First-principles data

We ran r²SCAN on NiIrGa [C2/m] and found that its elastic constant C11 is 322 GPa, its elastic constant C12 is 202 GPa, its elastic constant C13 is 144 GPa, its elastic constant C22 is 316 GPa, its elastic constant C23 is 168 GPa and its elastic constant C33 is 395 GPa.
When Mg2Pd3Au2 [C2/m] is calculated with r²SCAN, the elastic constant C44 is 60.1 GPa, the elastic constant C55 is 37.7 GPa, the elastic constant C66 is 60.0 GPa, the elastic constant C15 is -19.5 GPa, the elastic constant C25 is 0.3 GPa and the elastic constant C35 is 12.9 GPa.